Hf2Ni2Ga (P4/mbm) / DFT (r2SCAN) / lightness in the CIE L*a*b* color space 77 / CIE a* 0.00 / yellowness (b*) 1 / CIELAB chroma 1
Sc6Ge2AsTe3 (C2/m) / DFT (r2SCAN) / lightness in the CIE L*a*b* color space 69 / CIE a* 5 / yellowness (b*) 0.00 / CIELAB chroma 5